Calculated properties

| Compound | Space group | Case | Functional | Electron affinity [eV] |
|---|---|---|---|---|
| wurtzite MgTe | P63mc | (10-10) surface, 4.0 Å film | GGA-PBEsol | 3.0 |